Computed values

When trigonal CaInCrF₆ (P312) (on the lattice of CaInVF6) is calculated with BLYP, the magnetization M is 0.33 μB/atom.
When hexagonal VSe (vanadium(II) selenide) (P6₃/mmc) (-0.8% biaxial strain in the (0001) plane) is calculated with TPSS (remark: not the ground state), the magnetization M is 1.36 μB/atom.
When cubic MnRuNiAl (F-43m) (+2.25% uniaxial strain along [001]) is calculated with PBEsol, the magnetization M is 0.99 μB/atom.
We ran LDA on cubic CoPtSi (F-43m) (on the lattice of IrPtSi) and found that its magnetization M is 0.00 μB/atom.
Experimentally, MnNi2Ga (Fm-3m) has a saturation moment per atom of 1.04 μB. When tetragonal MnNi₂Ga (P4/mmm) is calculated with PBEsol, the magnetization M is 1.06 μB/atom.
We ran WC on MnHfF6 (R-3) and found that its magnetization M is 0.62 μB/atom.
When rhombohedral CsOsF₆ (caesium hexafluoroosmate(V)) (R-3m) (on the lattice of FrOsF6) is calculated with HSE06, the magnetization M is 0.38 μB/atom.
We ran PBEsol on Cs2SrMnI6 (Fm-3m) and found that its magnetization M is 0.50 μB/atom.